Calculated properties

1. bare Si(100), with buckled dimers (p(2×2)) versus amorphous Si2N2O with 1.7 NH2, 3.4 OH and 3.4 NH per nm², initial uptake of methylsilane with no inhibitor, precursor gas at 10 Pa: transition-state theory on HSE06-D3(BJ)//r2SCAN+rVV10 (no better than guessing on published processes) (remark: r2SCAN+rVV10 missed its lab check on sticking probabilities; first steps on ideal surfaces, not a film's selectivity; one patch of a glass that a learned potential made; the limits are for a further step that takes 1 s or no time; the slab has a lower form; this approach missed its lab check on selectivity; uptake on bare Si may be too low) lower limit on log10 of the uptake rate on the bare Si surface normalized to that on Si2N2O at 600 °C 6.3, upper bound on log₁₀[r_uptake(bare Si)/r_uptake(Si2N2O)] at T = 600 °C 7.4
2. MoSi2 in I4/mmm, free-standing 1.26 nm diameter [110] nanowire, wire stoichiometry Mo14Si28, 42 atoms in the 1D unit cell: PBEsol on rescaled r2SCAN geometries (remark: not checked against measurements) excess energy with respect to bulk at 0 K 0.700 eV per atom, effective surface energy γ_eff at 0 K (excess energy per nominal area) 2.65 J/m^2
3. gas-phase reaction Bi(iPr)3 → Bi(iPr)2 + iPr: a collision-limit estimate on r2SCAN-D4//PBE0-D3(BJ) (remark: not checked against measurements) common logarithm of an upper bound on the high-pressure-limit rate constant in s⁻¹ at 200 °C 2.6, common logarithm of an upper bound on the high-pressure-limit rate constant in s⁻¹ at 300 °C 5.7, common logarithm of an upper bound on the high-pressure-limit rate constant in s⁻¹ at 400 °C 7.8
4. CN* on Si-terminated TiSi(210) (cell axes b < c < a): r2SCAN+rVV10//rev-vdW-DF2 (remark: the same calculation in rev-vdW-DF2 missed its lab check) E_form (ref. CH4(g), NH3(g), H2(g)) 2.29 eV
5. SiO2-covered Si(111), Si atom (bonded to 1 H at 1.53 Å, 1 O at 1.72 Å and 3 Si at 2.33 to 2.50 Å; bonded to the added H; 0.4 Å into the Si from the interface) at interstitial H (charge -1; 0.5 Å into the amorphous SiO2 from the interface) in a stack: HSE06 ΔSCF (remark: atoms' shifts narrowly missed their lab check; one small model of the interface; the frozen core made Si's shifts 12% too large in test molecules) Si 2p CLS vs. the average BE inside defect-free Si 0.02 eV
6. gas-phase reaction GaBr3(thf) → GaBr3 + THF, thf: tetrahydrofuran: a collision-limit estimate on CCSD(T)//PBE0-D3(BJ) (remark: not checked against measurements) common logarithm of an upper bound on the high-pressure-limit rate constant in s⁻¹ at 200 °C 5.8, common logarithm of an upper bound on the high-pressure-limit rate constant in s⁻¹ at 300 °C 8.0, common logarithm of an upper bound on the high-pressure-limit rate constant in s⁻¹ at 400 °C 9.6
7. OH⁻ formation from gaseous HfCl(OH)3 by electron-induced ion-pair dissociation, leaving HfCl(OH)2⁺: CCSD(T)//ωB97X-D3(BJ) (remark: not checked against measurements) 0 K thermochemical limit for the reaction 10.85 eV
8. Cu in Fm-3m, free-standing 0.48 nm diameter [111] nanowire, temperature 300 K, axial current flow, 10 atoms in the 1D unit cell: PBEsol on rescaled r2SCAN geometries (remark: not checked against measurements; partly reconstructed from the ideal cut) conductance in the ballistic limit 3.00 G₀, specific ballistic conductance G_b/A 1.27 ×10¹⁵ S/m², ballistic G/A as a fraction of the bulk value 1.13, bulk-normalized conductivity (CRTA, same τ as bulk) 1.08